Simulation summary

indium aluminum arsenide In₅AlAs₆ [Pm], neutral In vacancy (V_In) (site 4 of 5), 24-atom cell; EV93; calculated largest Eg near the Fermi energy: 0.552 eV; calculated HOMO-LUMO gap: 0.000 eV
cadmium zinc tin oxide Cd₃ZnSn₂O₈ [Pm], neutral Sn vacancy (V_Sn) (site 2 of 2), 28-atom cell; DD-r2SCANH (remark: doubtful: the k-points may have missed a band edge, or a crossing of bands); calculated largest Eg near the Fermi energy: 1.230 eV; calculated HOMO-LUMO gap: 1.230 eV
Sr-Mg-Bi compound SrMg₅Bi₄ [P3̄m1], neutral Mg-on-Sr antisite defect (Mg_Sr), 40-atom cell; r2SCAN+D3(BJ); calculated largest Eg near the Fermi energy: 0.300 eV; calculated HOMO-LUMO gap: 0.300 eV
rubidium chromium fluoride Rb₂CrF₅ [P4/mmm], neutral Cr vacancy (V_Cr), 32-atom cell; DFT-PBEsol (remark: doubtful: the moment doesn't fit the electron count, so bands are partly filled on this k-mesh); calculated largest Eg near the Fermi energy: 1.218 eV; calculated HOMO-LUMO gap: 0.000 eV
LiAcSbH [P3m1], neutral Li self-interstitial (Liᵢ), 32-atom cell; DFT-PBEsol; calculated largest Eg near the Fermi energy: 1.002 eV; calculated HOMO-LUMO gap: 0.000 eV
indium gallium aluminum oxide InGa₂AlO₆ [R3̄], neutral O self-interstitial (Oᵢ), 40-atom cell; hybrid DFT (HSE06) (remark: doubtful: the cells may differ in a second way, such as a distortion that only some of them made, so their differences needn't come from the stated change); calculated largest Eg near the Fermi energy: 4.093 eV; calculated HOMO-LUMO gap: 4.093 eV
NaMn3O6 [C2/m]; MS0; calculated largest Eg near the Fermi energy: 1.826 eV; calculated HOMO-LUMO gap: 0.000 eV
magnesium cadmium telluride MgCd₄Te₅ [R3m], As-on-Te substitution (As_Te) (site 5 of 5), 1 in 20; hybrid DFT (HSE06); calculated largest Eg near the Fermi energy: 1.585 eV; calculated HOMO-LUMO gap: 0.000 eV
cesium gold manganese bromide Cs₂AuMnBr₆ [I4/mmm], neutral Cs self-interstitial (Csᵢ), 30-atom cell; DFT (r2SCAN); calculated largest Eg near the Fermi energy: 0.942 eV; calculated HOMO-LUMO gap: 0.000 eV
Ge₂BiSb₃Te₈ [Cm]; hybrid DFT (HSE06); calculated largest Eg near the Fermi energy: 0.416 eV; calculated HOMO-LUMO gap: 0.416 eV
Ge₄SeTe₃ [Cm]; PBEsol0; calculated largest Eg near the Fermi energy: 1.289 eV; calculated HOMO-LUMO gap: 1.289 eV
In2SiO5 [P-1], neutral Si vacancy (site 1 of 2), 32-atom cell; hybrid DFT (HSE06); calculated largest Eg near the Fermi energy: 2.776 eV; calculated HOMO-LUMO gap: 2.776 eV; total magnetization of the cell: 4 μB; maximum spin magnetic moment on a single atom: 0.927 μB
LaBiTe [Pnma]; DFT (r2SCAN); calculated largest Eg near the Fermi energy: 0.421 eV; calculated HOMO-LUMO gap: 0.421 eV
ZrSn4S10, sheet; hybrid DFT (HSE06); calculated largest Eg near the Fermi energy: 1.829 eV; calculated HOMO-LUMO gap: 1.829 eV
rubidium lithium selenide RbLiSe [P4/nmm]; hybrid DFT (HSE06); calculated largest Eg near the Fermi energy: 3.444 eV; calculated HOMO-LUMO gap: 3.444 eV
rubidium sodium iodide RbNa₄I₅ [C2/m], neutral I vacancy (V_I) (next to 4 Na and 2 Rb), 30-atom cell; hybrid DFT (HSE06); calculated largest Eg near the Fermi energy: 3.409 eV; calculated HOMO-LUMO gap: 0.415 eV; total magnetization of the cell: 1 μB; maximum spin magnetic moment on a single atom: 0.038 μB